First-principles data

formula, theory, remark, "standard deviation among samples of the long-range migration barrier measured from the deepest site, charge +2 [eV]"
an O vacancy in amorphous InGaZnO4, DFT (r2SCAN), a learned potential made the glass; not checked against measurements, 0.13